DFT results

amorphous InGaZnO4 of low density (4.75 g/cm³), O atom (bonded to 2 In and 1 Ga; 3.84 Å from the defect) at interstitial H (charge -1; as H on metal; nearest metals Zn at 1.7 Å, In at 2.1 Å, Zn at 2.9 Å, In at 2.9 Å and Ga at 3.3 Å) by DFT-r2SCAN (remark: not checked against measurements; a learned potential made the glass; usually not the lowest form at this charge; without the cell's charged background, about 0.2 eV higher per unit of positive charge; with the core hole its sign may differ) -> initial-state O 1s core-level binding energy shift relative to the O average in the defect-free film -0.26 eV, initial-state ΔBE(O 1s) vs. the same atom without the defect -0.47 eV
the aqueous cleavage of the Si-H bond of SiH(GeH3)2-H (a cluster model of SiGe) by OH⁻, 3 further explicit waters, etchant at 1 mol/L, associative path by ωB97M-V/SMD//B3LYP-D4 (remark: this method missed its lab check) -> Gibbs free energy of the reactant complex relative to the separated reactants at 25 °C 31.4 kJ mol⁻¹, Gibbs free energy change at 25 °C from the separated reactants to transition state 1 (Si-O bond-forming step) 53.3 kJ mol⁻¹, Gibbs free energy of the first intermediate (adduct) relative to the separated reactants at 25 °C 23.6 kJ mol⁻¹, ΔG of TS2 vs. separated reactants (Si–H cleavage, 25 °C) 71.3 kJ mol⁻¹, Gibbs free energy change at 25 °C from the separated reactants to the second intermediate, with the bond broken and a new group bonded to the central atom 60.0 kJ mol⁻¹, Gibbs free energy change from the separated reactants to the product complex at 25 °C -58.2 kJ mol⁻¹
gas-phase reaction Hacac → CH3C(O)CHC(CH2)OH + H, Hacac: acetylacetone (enol) by optB88-vdW//PBE0-D3(BJ) (remark: not checked against measurements) -> ΔH$_{rxn}$ at 298 K 369.8 kJ mol⁻¹
sapphire (Al$_{2}$O$_{3}$), W at an interstitial site (W$_\text{i}$), charge +1, spin 1/2, about Ci symmetry, nucleus: W with 6 O at 2.13 to 2.15 Å and 2 Al at 2.28 Å, part of the defect and with the most spin by r2SCAN on HSE06 geometries -> net unpaired spin inside the atomic Voronoi polyhedron 0.710 electrons